PbZrO2Se [P4/mmm, no. 123] / MACE-MPA-0 (machine-learned potential) / single-crystal elastic constant C44: 19.79 GPa / Hill-averaged Poisson ratio: 0.305
Zr4TiO10 [R-3m] / rigid-ion Morse (force field) / single-crystal elastic constant C44: 223.4 GPa / Hill-averaged Poisson ratio: 0.291 / polycrystalline longitudinal sound velocity: 8.958 km/s / vt (polycrystal): 4.863 km/s / Debye characteristic temperature from elastic data: 730.4 K
HfMoN2 [P-3m1, no. 164] / PET-OMat-S (machine-learned potential) / single-crystal elastic constant C44: 191.2 GPa / Hill-averaged Poisson ratio: 0.262 / polycrystalline longitudinal sound velocity: 6.496 km/s / vt (polycrystal): 3.690 km/s / Debye characteristic temperature from elastic data: 548.5 K
Cd6PAs3 [R-3m] / SevenNet-0 (machine-learned potential) / single-crystal elastic constant C44: 13.48 GPa
bcc Na / DFT (PBE) / single-crystal elastic constant C44: 6.10 GPa / Hill-averaged Poisson ratio: 0.341 [measured: C44 4.19 GPa (single crystal, 299 K, low reliability), Poisson's ratio 0.342 (bcc)]
WS3 [P4/nmm] / PET-MAD-S 1.6 (machine-learned potential) / single-crystal elastic constant C44: 9.33 GPa
PtCu5 [P-3m1, no. 164] / MACE-MPA-0 (machine-learned potential) / single-crystal elastic constant C44: 48.44 GPa / Hill-averaged Poisson ratio: 0.331 / polycrystalline longitudinal sound velocity: 4.568 km/s / vt (polycrystal): 2.295 km/s / Debye characteristic temperature from elastic data: 327.0 K
Zn2PI [R3m, no. 160] / PET-MAD-S 1.6+D3(BJ) (machine-learned potential) / single-crystal elastic constant C44: 9.54 GPa
Hf2CoCu [P4/mmm, no. 123] / SevenNet-0 (machine-learned potential) / single-crystal elastic constant C44: 22.63 GPa / Hill-averaged Poisson ratio: 0.427 / polycrystalline longitudinal sound velocity: 3.694 km/s / vt (polycrystal): 1.318 km/s / Debye characteristic temperature from elastic data: 176.3 K
Cu2NiSn [F-43m, no. 216] / DFT (PBE) / single-crystal elastic constant C44: 73.10 GPa / Hill-averaged Poisson ratio: 0.410
NaYPd10 [P6/mmm, no. 191] / SevenNet-l3i5 (machine-learned potential) / single-crystal elastic constant C44: 38.69 GPa
NaCuMgTe2 [P-4m2, no. 115] / DFT (PBEsol) / single-crystal elastic constant C44: -0.28 GPa
FeGa2 [P4/mmm, no. 123] / MACE-MPA-0 (machine-learned potential) / single-crystal elastic constant C44: 41.70 GPa / Hill-averaged Poisson ratio: 0.298 / polycrystalline longitudinal sound velocity: 4.500 km/s / vt (polycrystal): 2.411 km/s / Debye characteristic temperature from elastic data: 326.7 K
Sr2RuPbO6 [P4/mmm, no. 123] / MACE-MPA-0 (machine-learned potential) / single-crystal elastic constant C44: 51.46 GPa
CuGaO2 [P3m1, no. 156] / SevenNet-l3i5 (machine-learned potential) / single-crystal elastic constant C44: 15.19 GPa / Hill-averaged Poisson ratio: 0.410 / polycrystalline longitudinal sound velocity: 5.066 km/s / vt (polycrystal): 1.973 km/s / Debye characteristic temperature from elastic data: 288.5 K
ordered Ga0.5Al0.5Bi [P-4m2, no. 115] / DFT (PBE) (remark: doubtful) / single-crystal elastic constant C44: 26.60 GPa / Hill-averaged Poisson ratio: 0.261 / polycrystalline longitudinal sound velocity: 3.213 km/s / vt (polycrystal): 1.828 km/s / Debye characteristic temperature from elastic data: 187.7 K
LiPO3 [R3m, no. 160] / rev-vdW-DF2 / single-crystal elastic constant C44: -2.49 GPa
B1 HfN / WC / single-crystal elastic constant C44: 128.8 GPa / Hill-averaged Poisson ratio: 0.252 / polycrystalline longitudinal sound velocity: 6.058 km/s / vt (polycrystal): 3.489 km/s / Debye characteristic temperature from elastic data: 512.1 K [measured: C44 150 GPa (rock salt), Poisson's ratio 0.25 (cubic), Debye temperature 421 K (calorimetric)]
fluorite-type PtSn2 [Fm-3m, no. 225] / DFT (PBEsol) / single-crystal elastic constant C44: 23.67 GPa / Hill-averaged Poisson ratio: 0.383 / polycrystalline longitudinal sound velocity: 3.646 km/s / vt (polycrystal): 1.586 km/s / Debye characteristic temperature from elastic data: 189.2 K
AlTiCN [P4/mmm, no. 123] / PET-OMat-S (machine-learned potential) / single-crystal elastic constant C44: 141.9 GPa / Hill-averaged Poisson ratio: 0.253 / polycrystalline longitudinal sound velocity: 10.01 km/s / vt (polycrystal): 5.756 km/s / Debye characteristic temperature from elastic data: 895.5 K
simple cubic Bi / DFT (PBE) / single-crystal elastic constant C44: 5.53 GPa / Hill-averaged Poisson ratio: 0.337 [measured: Bi (α-As type, R-3m): Poisson's ratio 0.33]
GaAlNP [R3m, no. 160] / PET-OMAD-S (machine-learned potential) / single-crystal elastic constant C44: 53.44 GPa / Hill-averaged Poisson ratio: 0.290 / Vickers hardness (empirical model): 7.926 GPa / polycrystalline longitudinal sound velocity: 6.827 km/s / vt (polycrystal): 3.710 km/s / Debye characteristic temperature from elastic data: 495.0 K
ScBiMn2O6 [R3, no. 146] / SevenNet-l3i5 (machine-learned potential) / single-crystal elastic constant C44: 45.30 GPa
ordered Hf0.8Zr0.2C [I4/mmm, no. 139] / PET-OMat-S (machine-learned potential) / single-crystal elastic constant C44: 151.2 GPa / Hill-averaged Poisson ratio: 0.212 / polycrystalline longitudinal sound velocity: 6.304 km/s / vt (polycrystal): 3.813 km/s / Debye characteristic temperature from elastic data: 538.7 K